Computed values

Formula & Space group & Case & Functional & Remark & Result \\
\hline
slab model of the antipolar orthorhombic Pbca Hf0.5Zr0.5O2 (001) surface (free-standing, 8 cation layers) & - & orientation given in the axes of a 10.0 × 5.2 × 5.1 Å cell, Hf planes alternating with Zr planes, both faces clean & r2SCAN+rVV10 & not checked against measurements; the k-mesh can miss a band edge & energy from the valence band maximum to the vacuum level (average of both surfaces) 7.08 eV; mean electron affinity of the two faces 3.09 eV; computed energy gap (counting any surface states) 3.98 eV \\
gaseous Sc(OMe)3 & - & name: trimethoxoscandium & ωB97M-V//ωB97X-D3(BJ) & - & energy change of the cation on relaxation from the neutral geometry -0.51 eV \\
aqueous oxidation of the Si-P bond of SiH2(OH)-PH2 (a cluster model of phosphorus-doped silicon) by H2O2 & - & stepwise oxidation mechanism, 3 additional explicit waters, etchant concentration 1 mol/L & r2SCAN-D4/SMD//B3LYP-D4 & this method missed its lab check; the change with temperature is unreliable; leaves out a competing branch in which the oxidant splits & common logarithm of the transition-state theory (TST) rate per bond per second in 1 molar etchant at 80 °C 1.1 \\
cobalt disilicide & Fm-3m & self-supporting film (orientation (111), thickness 4.91 nm), [1-21] transport at 300 K, 48 atomic layers, two Si-terminated surfaces with an as-cut outer Si–Co interlayer distance of 0.77 Å & PBEsol on rescaled r2SCAN geometries & not checked against measurements & ballistic conductance normalised to width 47.7 G₀/nm; ballistic Landauer conductance per cross-sectional area G/A 0.753 ×10¹⁵ S/m²; ballistic conductance per unit area relative to bulk 0.919; fraction of bulk conductivity at the same constant scattering time 0.761 \\
amorphous SiO2 with a surface F coverage of 4.1 nm⁻² & - & etch step (*O)2SiF2 + FNO(g) → (*O)SiF3 + *ONO (FNO breaking the Si-O back bond), at the Si atom initially bonded to two F (1.56, 1.58 Å) and two O (1.60, 1.61 Å), 1.61 Å bond cleaved, 1.45 nm² surface cell & r2SCAN+rVV10 & one edge is a state of the slab's back; one patch of a glass that a learned potential made; one site of one small amorphous model; the surface is metastable, as it has a lower form & energy of the highest occupied state of the initial slab, referenced to vacuum -8.84 eV; slab conduction band minimum (CBM) including surface states, relative to vacuum, before reaction -2.35 eV \\
O interstitial in amorphous In-Ga-O (In:Ga = 2:1) & - & at a site where it rests at charge 0 as a peroxide ion, with O bonded to In at 2.18 Å, In at 2.23 Å, In at 2.26 Å, and O bonded to In at 2.17 Å, In at 2.43 Å, In at 2.56 Å & HSE06 (relaxed in HSE06) & a learned potential made the glass; not checked against measurements, and a related check on crystals missed; the RPA puts such levels lower in energy; one site in one model & (0/2-) transition level below the conduction band 0.80 eV \\
Mo & Im-3m & free-standing 0.46 nm thick (111) film, 5 atomic layers, 300 K, current along [10-1] & RPBE on rescaled r2SCAN geometries & not checked against measurements; very sensitive to the Fermi level & G_ball/W (ΔEF = -0.2 eV) 3.99 G₀/nm; G_ball/W (ΔEF = -0.1 eV) 4.62 G₀/nm; G_ball/W (ΔEF = +0.1 eV) 1.02 G₀/nm; G_ball/W (ΔEF = +0.2 eV) 1.31 G₀/nm \\
isolated Ne atom on free-standing pristine single-layer 1H-WSe2 & - & - & RPBE-D3(0) on r2SCAN+rVV10 geometries & r2SCAN+rVV10 missed its lab check on the few such cases measured & energy of physisorption (negative if energetically favourable) -0.060 eV; ΔE (in-pore well, vs. free gas) 7.73 eV \\
delta-TaN & Fm-3m & - & r2SCAN & not checked against measurements; the lattice has imaginary phonons at 295 K in one or more functionals & area fraction of open FS sheets 56 %; contribution of closed electron sheets to the total Fermi surface area 44 % \\
gaseous RuOBr2⁻ & - & doublet, anion of: dibromooxoruthenium & B2GP-PLYP-D3(BJ)//ωB97X-D3(BJ) & - & ΔE_elec (quartet − doublet) 0.27 eV \\
gaseous TiMeF3⁺ & - & doublet, cation of: trifluoro(methyl)titanium & ωB97X-D3(BJ) & - & zero point energy (ZPE) 1.088 eV; lowest normal-mode frequency (harmonic) 47 cm-1; maximum harmonic vibrational wavenumber 3215 cm-1 \\
amorphous InGaZnO4 & - & In atom (bonded to 5 O; to 6 O without the defect; 2.47 Å from the defect) at an O vacancy holding one H (charge +1; as H on metal; the missing O was bonded to 3 In and 1 Zn; nearest metals Zn at 1.8 Å, In at 2.1 Å, In at 2.4 Å, In at 2.5 Å and Ga at 3.6 Å) & r2SCAN & such values missed their lab check, which had only other elements; a learned potential made the glass & ¹¹⁵In quadrupole coupling C_Q (eQV_zz/h) -197 MHz; electric field gradient asymmetry parameter 0.37 \\
a-TiO2 (4.1 OH/nm²) & - & reaction O-H* + MoO2Cl2 → O-MoO2Cl* + HCl at a full inhibitor layer of bis(dimethylamino)dimethylsilane (bound by SiMe2(NMe2)2 + H* → SiC4H12N* + C2H7N; 2.0 per nm²), at a gas pressure of 10 Pa, in a 1.46 nm² simulation cell & transition-state theory on optB88-vdW//r2SCAN+rVV10 & not checked against measurements; one patch of a glass that a learned potential made; with estimated vibrations & log10(net TOF / s⁻¹) at 250 °C, without competing reactions -0.1; log10(net TOF / s⁻¹) at 400 °C, without competing reactions -0.1; log10(net TOF / s⁻¹) at 550 °C, without competing reactions 0.0 \\
CuAu-I ordered InGaAs2 & P-4m2 & vacancy on the Ga sublattice, alloy with ordered site occupancies, energetically preferred defect structure taken separately for each charge & r2SCAN & not checked against measurements & lowest diagonal component of the elastic dipole tensor in its principal axes, for charge state -3 and a Fermi level at the valence band edge (positive if it swells the crystal) -7.0 eV; elastic dipole tensor, middle principal component, q = -3, EF at VBM, positive if the defect expands the lattice -7.0 eV; P_max(q = -3, EF = E_VBM), largest eigenvalue of the elastic dipole tensor (positive = expansion) -1.7 eV \\
β-Si3N4(0001) with 6.0 NH2 and 6.0 NH per nm² & - & reaction N-Hf(NMe2)3* + NH3 → N-Hf(NH2)(NMe2)2* + HNMe2 (co-reactant's ligand exchange; following N-H* + Hf(NMe2)4 → N-Hf(NMe2)3* + HNMe2; the grafted Hf is bonded to one NH and one NH2 of the surface), 1.50 nm² cell & r2SCAN+rVV10 & not checked against measurements & E_ads before reaction (negative = bound) -0.74 eV; energy of the separated products relative to the separated reactants 0.14 eV; reaction energy at the most stable site found, from separated reactants to separated products -0.05 eV; E(adsorbed products) − E(separated reactants), before desorption -0.19 eV; E_des of the gaseous product 0.33 eV \\
the gas-phase reaction BH2(NiPr2) → BH2 + NiPr2 & - & - & a collision-limit estimate on PBE0-D3(BJ) & not checked against measurements & log10 of an upper bound on the high-pressure rate constant in s⁻¹ at 200 °C -39.2; log10 of an upper bound on the high-pressure rate constant in s⁻¹ at 300 °C -28.9; log10 of an upper bound on the high-pressure rate constant in s⁻¹ at 400 °C -21.7 \\